UWC₂ (uranium tungsten carbide) [Pnma, no. 62], (001) face, film thickness 5.5 Å; PBEsol+SOC (remark: doubtful: it includes the strain energy of another functional's geometry); surface energy per unit area 3.41 J/m^2
La2AlSi [P21/m], (100) surface, 17.5 Å film; OFR2 (remark: doubtful: it includes the strain energy of another functional's geometry); surface energy per unit area 1.14 J/m^2
AgCdGaTe₃ (silver cadmium gallium telluride) [Cm, no. 8], (010) face, film thickness 8.9 Å; HISS+SOC (remark: doubtful: it includes the strain energy of another functional's geometry); surface energy per unit area 0.23 J/m^2
Zr3Ni4Si2 [P-62m], (10-10) surface, 16.3 Å film; r2SCAN+rVV10; surface energy per unit area 2.54 J/m^2
CaYIr intermetallic [F4̄3m, no. 216], (110) face, film thickness 16.6 Å; N12-SX (remark: doubtful: it includes the strain energy of another functional's geometry); surface energy per unit area 0.92 J/m^2
Sr3MnN3 [P63/m], (0001) surface, 13.0 Å film; MACE-MPA-0 (machine-learned potential); surface energy per unit area 0.53 J/m^2
TiCoSi4 [R-3m], (11-20) surface, 7.2 Å film; DFT-r2SCAN; surface energy per unit area 1.85 J/m^2
LaNiGe [P4/nmm], (100) surface, 8.4 Å film; MACE-MPA-0 (machine-learned potential); surface energy per unit area 0.88 J/m^2
Ga₂AlP₃ (gallium aluminum phosphide) [Cc, no. 9], (010) face, film thickness 5.8 Å; DFT-PBEsol; surface energy per unit area 1.02 J/m^2
Ni₂Cu₇ intermetallic [P3̄1m, no. 162], (101̄0) face, film thickness 15.0 Å; EAM (force field); surface energy per unit area 2.43 J/m^2
CdSe (cadmium selenide) [P4₂/mnm, no. 136], (001) face, film thickness 6.5 Å; N12 (remark: doubtful: it includes the strain energy of another functional's geometry); surface energy per unit area 0.26 J/m^2
Ir3Rh5 [P4/mmm], (110) surface, 9.5 Å film; DFT-PBEsol; surface energy per unit area 3.05 J/m^2
MgLaCu₂ intermetallic [P6₃/mmc, no. 194], (101̄0) face, film thickness 11.9 Å; DFT-r2SCAN; surface energy per unit area 1.32 J/m^2
LaCoGe₂ (lanthanum cobalt germanide) [Cmcm, no. 63], (001) face, film thickness 6.3 Å; DFT-r2SCAN; surface energy per unit area 1.22 J/m^2
Pt₅Ag intermetallic [P4/mmm, no. 123], (110) face, film thickness 3.9 Å; DFT-r2SCAN; surface energy per unit area 1.94 J/m^2
YRe₄Si₂ (yttrium rhenium silicide) [P4₂/mnm, no. 136], (001) face, film thickness 4.1 Å; DFT-PBEsol; surface energy per unit area 3.03 J/m^2